First-principles data

Q: What does HSE06 hybrid DFT give for La2TaNb3Ir4 in #21?
A: The average DOS within approximately ±0.2 eV of the Fermi level is 0.536 states/eV per atom.

Q: What does optB88-vdW give for Cu2HgSnSTe3 in #8 (at 1.5 GPa)?
A: The average DOS within approximately ±0.2 eV of the Fermi level is 0.079 states/eV per atom.

Task: estimate the HSE06 hybrid DFT result for Nb2VMoC4 in #160.
Answer: average DOS within approximately ±0.2 eV of the Fermi level 0.265 states/eV per atom

Q: What does SCAN+rVV10 give for Nb2Ti3Ir in #166?
A: The average DOS within approximately ±0.2 eV of the Fermi level is 0.901 states/eV per atom.

Task: estimate the rev-vdW-DF2 result for tantalum diselenide in #166 (under +1.12% shear between [1-100] and [11-20]).
Answer: average DOS within approximately ±0.2 eV of the Fermi level 0.556 states/eV per atom, mean carrier speed at the Fermi energy 4.847 10⁵ m/s, energy relative to the unstrained structure 0.484 meV per atom and shear stress component 0.597 GPa

Q: What does SCAN+rVV10 give for IrRh2 in Immm?
A: The average DOS within approximately ±0.2 eV of the Fermi level is 0.979 states/eV per atom and the mean carrier speed at the Fermi energy is 5.314 10⁵ m/s.

Q: What does r2SCAN+rVV10 give for Zr2Mo2C3 in #166?
A: The average DOS within approximately ±0.2 eV of the Fermi level is 0.362 states/eV per atom.

Task: estimate the DFT-LDA result for L12 FePt3 in Pm-3m (remark: not the ground state).
Answer: average DOS within approximately ±0.2 eV of the Fermi level 1.282 states/eV per atom, mean carrier speed at the Fermi energy 3.017 10⁵ m/s, spin polarization ratio near the Fermi energy -41.77 % and maximum local spin moment 3.125 μ_B
In experiments on FePt3 (Pm-3m), the ordered moment is 3.3 μB (Cu3Au type, for Fe, atomically ordered, neutron diffraction).